Computed values

CuVO3 (P-1), temperature: 600, bands: hse06, carriers: electrons, doping: 19; r2SCAN's bands fitted to HSE06's (with spin-orbit coupling); HSE06 band gap of the underlying bands, including spin–orbit coupling 1.88 eV
BrFTl (P4/mbm, no. 127), temperature: 900, bands: hse06, carriers: holes, doping: 19; r2SCAN's bands fitted to HSE06's (with spin-orbit coupling); HSE06 band gap of the underlying bands, including spin–orbit coupling 2.25 eV
ordered ZnSe0.25S0.75 (R3m, no. 160); r2SCAN's bands fitted to HSE06's (with spin-orbit coupling); HSE06 band gap of the underlying bands, including spin–orbit coupling 2.60 eV
Ba3TaAs3O (Pnma); r2SCAN's bands fitted to HSE06's (with spin-orbit coupling); HSE06 band gap of the underlying bands, including spin–orbit coupling 1.61 eV
BeMgP4Si2 (I-4, no. 82); r2SCAN's bands fitted to HSE06's (with spin-orbit coupling); HSE06 band gap of the underlying bands, including spin–orbit coupling 1.94 eV
Sr4SnN4 (P-1); r2SCAN's bands fitted to HSE06's (with spin-orbit coupling); HSE06 band gap of the underlying bands, including spin–orbit coupling 1.65 eV
ordered In0.75Al0.25P (I-42m, no. 121), temperature: 900, bands: hse06, carriers: electrons, doping: 19; r2SCAN's bands fitted to HSE06's (with spin-orbit coupling); HSE06 band gap of the underlying bands, including spin–orbit coupling 1.96 eV
BiInS3 (P21/m, no. 11); r2SCAN's bands fitted to HSE06's (with spin-orbit coupling); HSE06 band gap of the underlying bands, including spin–orbit coupling 1.39 eV
Br4KTl (Pnna, no. 52); r2SCAN's bands fitted to HSE06's (with spin-orbit coupling); HSE06 band gap of the underlying bands, including spin–orbit coupling 2.78 eV
CsS4Sb2 (P-1, no. 2); r2SCAN's bands fitted to HSE06's (with spin-orbit coupling); HSE06 band gap of the underlying bands, including spin–orbit coupling 1.91 eV
AgGaO2 (Pna21); r2SCAN's bands fitted to HSE06's (with spin-orbit coupling); HSE06 band gap of the underlying bands, including spin–orbit coupling 1.78 eV
beta-GaS; r2SCAN's bands fitted to HSE06's (with spin-orbit coupling); HSE06 band gap of the underlying bands, including spin–orbit coupling 2.29 eV
tetragonal O3PbTi; r2SCAN's bands fitted to HSE06's (with spin-orbit coupling); HSE06 band gap of the underlying bands, including spin–orbit coupling 3.01 eV
As2GeMg (I-42d, no. 122); r2SCAN's bands fitted to HSE06's (with spin-orbit coupling); HSE06 band gap of the underlying bands, including spin–orbit coupling 1.75 eV
ordered In0.125Al0.875As (F-43m, no. 216); r2SCAN's bands fitted to HSE06's (with spin-orbit coupling); HSE06 band gap of the underlying bands, including spin–orbit coupling 1.96 eV
CaGeTe2 (Pm, no. 6); r2SCAN's bands fitted to HSE06's (with spin-orbit coupling); HSE06 band gap of the underlying bands, including spin–orbit coupling 1.14 eV
Mg2CdTe3 (Imm2), temperature: 600, bands: hse06, carriers: electrons, doping: 19; r2SCAN's bands fitted to HSE06's (with spin-orbit coupling); HSE06 band gap of the underlying bands, including spin–orbit coupling 2.42 eV
Cu2In2S6Si (C2, no. 5), temperature: 600, bands: hse06, carriers: holes, doping: 19; r2SCAN's bands fitted to HSE06's (with spin-orbit coupling); HSE06 band gap of the underlying bands, including spin–orbit coupling 2.08 eV
Ba2OSb2Zn2 (P63/mmc, no. 194); r2SCAN's bands fitted to HSE06's (with spin-orbit coupling); HSE06 band gap of the underlying bands, including spin–orbit coupling 0.88 eV
Rb2Zn5As4 (Cmcm); r2SCAN's bands fitted to HSE06's (with spin-orbit coupling); HSE06 band gap of the underlying bands, including spin–orbit coupling 0.97 eV
CdBeSe2 (I-42d); r2SCAN's bands fitted to HSE06's (with spin-orbit coupling); HSE06 band gap of the underlying bands, including spin–orbit coupling 2.65 eV
BKMgO3 (P213, no. 198); r2SCAN's bands fitted to HSE06's (with spin-orbit coupling); HSE06 band gap of the underlying bands, including spin–orbit coupling 6.17 eV
Ga2Mg2S3Te2 (P-3m1, no. 164); r2SCAN's bands fitted to HSE06's (with spin-orbit coupling); HSE06 band gap of the underlying bands, including spin–orbit coupling 1.99 eV
Ga4Se3 (Pnnm, no. 58), temperature: 300, bands: hse06, carriers: holes, doping: 19; r2SCAN's bands fitted to HSE06's (with spin-orbit coupling); HSE06 band gap of the underlying bands, including spin–orbit coupling 1.09 eV